Simulation summary

When the point defect Ag_Al in A15 AlNb₃ [Pm3̄n] (substitution level 1/8) is calculated with DFT (PBEsol), the energy of substitution is 1.3 eV. When Cs substituting for Ba in cubic BaFeO3 [Pm-3m] (1 in 8) is calculated with DFT (r2SCAN) (remark: doubtful), the average DOS within approximately ±0.4 eV of the Fermi level is 0.209 states/eV per atom and the spin polarisation near the Fermi level is 18.66 %. We ran hybrid DFT (HSE06) on a neutral Te vacancy (site 4 of 4) in Pb6Sn2Se3Te5 [Amm2] (32-atom cell) and found that its theoretical E_gap (HOMO-LUMO) is 0.000 eV. When tetragonal AuNi₂Sc [P4/mmm] is calculated with DFT (r2SCAN) (remark: doubtful), the average DOS within approximately ±0.4 eV of the Fermi level is 0.340 states/eV per atom. When marcasite-type CoSe₂ (010) (14.3 Å thin film) is calculated with hybrid DFT (HSE06), the electron work function is 5.3 eV. We ran DFT (LDA) on the (0001) surface of Ti3Pd4In2 [P-3m1] (8.5 Å film) (remark: doubtful) and found that its magnetic moment per atom is 0.0 μB/atom. We ran hybrid DFT (HSE06) on the (11-20) surface of CsCoF3 [P63/mmc] (9.3 Å film) and found that its theoretical energy band gap is 4.0 eV. When cubic Bi₂Ni (110) [Pa3̄] (4.6 Å thin film) is calculated with DFT (PBEsol), the electron work function is 4.1 eV. We ran DFT (r2SCAN) on the point defect Vac_Cd (q = 0) in orthorhombic CdFr₂Se₂ [Ibam] (30-atom cell, μi = μi(pure element)) and found that its formation energy E_f is 3.6 eV. We ran DFT (r2SCAN) on monoclinic Pb₄STe₃ (100) [C2/m] (14.5 Å thin film) and found that its ⟨dNN⟩ is 2.956 angstrom, its film thickness (nucleus to nucleus) is 14.84 angstrom and its shortest interatomic contact is 2.790 angstrom. When the point defect Pb_Pd in cubic antiperovskite Cu₃PdN (substitution level 1/8) is calculated with BEEF-vdW, the average DOS within approximately ±0.4 eV of the Fermi level is 0.213 states/eV per atom. When the point defect Vac_Si (q = 0) (site 4 of 10) in monoclinic GeSi₁₃C₂ [Cm] (32-atom cell, μi = μi(pure element)) is calculated with vdW-DF-C09 (remark: doubtful: it includes the strain energy of another functional's geometry), the formation energy E_f is 0.9 eV. We ran DFT (PBEsol) on tetragonal AuNiPd₂ [P4/mmm] and found that its average DOS within approximately ±0.4 eV of the Fermi level is 1.123 states/eV per atom, its spin polarisation near the Fermi level is -50.01 % and its maximum site-projected spin moment is 0.860 μ_B. When the (001) surface of Ba3Cu2Si4 [C2/m] (8.7 Å film) is calculated with hybrid DFT (HSE06), the theoretical energy band gap is 0.0 eV. We ran DFT (PBEsol) on monoclinic Cd₆S₅Se [Cm] and found that its hole eff. mass (directional harmonic avg.) is 0.294 m₀. We ran SG4 on monoclinic B₅P₂AsSb₂ (100) [C2] (3.8 Å thin film) and found that its theoretical energy band gap is 0.0 eV. We ran DFT (r2SCAN) on a neutral In vacancy (4-fold site) in Ni3In7 [Im-3m] (40-atom cell, Ni-rich) and found that its formation energy E_f is 1.6 eV. When tetragonal Mn₄CrNb₅ (110) [P4/mmm] (8.6 Å thin film) is calculated with HSEsol (remark: doubtful: it includes the strain energy of another functional's geometry), the γ_surf is 1.7 J/m^2. When the point defect Fe_Ru in tetragonal Ga₅RuY [P4/mmm] (substitution level 1/4) is calculated with DFT (PBEsol), the average DOS within approximately ±0.4 eV of the Fermi level is 0.364 states/eV per atom. We ran DFT (PBEsol) on the point defect Pd_Co (site 4 of 4) in rhombohedral Co₈Ge₅Si₃ [R3] (substitution level 1/16) and found that its average DOS within approximately ±0.4 eV of the Fermi level is 0.389 states/eV per atom. We ran optB86b-vdW on orthorhombic SnRh₂ (001) [Pnma] (16.0 Å thin film) and found that its average DOS within approximately ±0.2 eV of the Fermi level is 0.891 states/eV per atom. We ran rVV10 on a sheet of Sc2O2ClBr [Pmm2] (3 layers) (remark: doubtful) and found that its electron affinity χ is 4.6 eV. When hexagonal CuMgP [P6̄2m] is calculated with PET-OMat-S (machine-learned potential), the K0 is 95 GPa. We ran hybrid DFT (HSE06) on the point defect Se_I in tetragonal Ac₃O₄I [P4/mmm] (substitution level 1/4) and found that its energy of substitution is 2.4 eV.